Computed values

perovskite-phase BaZrO₃ with Sc occupying 1 of the Zr sites and F occupying 1 of the O sites in 8 formula units, lowest arrangement found, stress-free, space group Pm, pseudocubic axes a ≤ b ≤ c by LDA (remark: not checked against measurements; the cell is polar, so this may be a frozen ferroelectric's response; includes local shifts around the defects) -> polarization estimated from nominal ionic charges 2.0 μC/cm2
anatase TiO₂/SiO₂ (001) superlattice, 5 and 1 cation planes in turn, stress-free, space group I-4m2, the ideal anatase cell's axes a ≤ b by GGA-PBEsol (remark: not checked against measurements; functionals give different space groups) -> polarization estimated from nominal ionic charges 0.0 μC/cm2
rutile TiO2 with 2 Y for Ti and 1 O vacancy in 8 formula units, lowest arrangement found, (101) film clamped to the lattice of MoO2, space group P1, the ideal rutile cell's axes by GGA-PBEsol (remark: not checked against measurements; the film keeps a shear from its dopants' order; undoped rutile TiO2 comes out much too soft; includes local shifts around the defects) -> polarization estimated from nominal ionic charges 10.1 μC/cm2
(110) superlattice composed of the perovskites SrTiO₃ and CaTiO₃, 1 and 3 cation planes in turn, stress-free, space group Pcc2, pseudocubic axes a ≤ b by r²SCAN+rVV10 (remark: not checked against measurements; the cell is polar, so this may be a frozen ferroelectric's response; omits the quantum motion that keeps real SrTiO3 non-polar) -> polarization estimated from nominal ionic charges 23.7 μC/cm2
rutile-structured TiO₂ with Ti-site co-substitution of 1 Sr and 2 Ta per 16-f.u. supercell, lowest arrangement found, stress-free, space group P1, the ideal rutile cell's axes a ≤ b by LDA (remark: not checked against measurements; the rutile cell can't hold a distortion that may lower it; the cell is polar, so this may be a frozen ferroelectric's response; undoped rutile TiO2 comes out much too soft; includes local shifts around the defects) -> polarization estimated from nominal ionic charges 8.3 μC/cm2
(001) superlattice composed of the perovskites SrTiO₃ and SrZrO₃, 1 and 3 cation planes in turn, stress-free, space group Pc, pseudocubic axes a ≤ b by LDA (remark: not checked against measurements; the cell is polar, so this may be a frozen ferroelectric's response; omits the quantum motion that keeps real SrTiO3 non-polar) -> polarization estimated from nominal ionic charges 6.9 μC/cm2
perovskite-type CaTiO₃ in which cadmium replaces 1 of the calcium atoms in 8 formula units, stress-free, space group Pm, pseudocubic axes a ≤ b ≤ c by r²SCAN+rVV10 (remark: not checked against measurements; the perovskite cell's tilts and polarity may come from its cation order; the cell is polar, so this may be a frozen ferroelectric's response; includes local shifts around the defects) -> polarization estimated from nominal ionic charges 9.7 μC/cm2
rutile TiO2 with 1 Zn for Ti and 2 Sb for Ti in 16 formula units, lowest arrangement found, stress-free, space group P1, the ideal rutile cell's axes a ≤ b by GGA-PBEsol (remark: not checked against measurements; the rutile cell can't hold a distortion that may lower it; functionals disagree on whether it's polar; the cell is polar, so this may be a frozen ferroelectric's response; undoped rutile TiO2 comes out much too soft; includes local shifts around the defects) -> polarization estimated from nominal ionic charges 9.4 μC/cm2